Computed values

Crystal	Space group	System	lab value	Theory	Result
Ni3B	Cmcm	(100) facet, 5.4 Å film	bulk Ni3B (Pnma): band gap = 0 eV (a metal, no gap)	HSE06	theoretical bandgap 0.00 eV
MgCu2O3	Pmmn	Sb substituting for Mg, 1 in 8	-	PBEsol	electronic DOS in a window of about ±0.4 eV centered on the Fermi energy 0.418 states/eV per atom
FeMnSc2CGe2	Cm	-	-	BLYP	net magnetic moment μ 0.15 μB/atom
Pd12Mo	Im-3	(001) facet, 7.3 Å film	-	r2SCAN+SOC	electron work function 4.91 eV
BiIn	P4/nmm	-	a = 5.012, c = 4.779 Å (PbO type, neutron powder diffraction)	PBEsol	cell parameter a 4.897 Å; unit cell dimension c 4.882 Å
cubic Hf3N4	I-43d	Ir substituting for Hf, 1 in 12	-	mBEEF	cell spin magnetic moment 1 Bohr magnetons; largest atomic spin magnetic moment 0.467 Bohr magnetons
SnRuMg2	P63/mmc	(11-20) facet, 9.1 Å film	-	r2SCAN+SOC	electron work function 4.17 eV
ZnAg2La3	P4/mmm	(110) facet, 5.3 Å film	-	WC	electronic DOS in a window of about ±0.2 eV centered on the Fermi energy 1.575 states/eV per atom